Simulation summary

formula; symmetry; system; method; surface energy [J/m²]
hexagonal close-packed Rh (0001); -; 8.8 Å thick; MEAM (force field); 2.53
Cd3Hg2Se5; I-4m2; (100) surface, 4.3 Å film; PET-OMAD-S (machine-learned potential); 0.23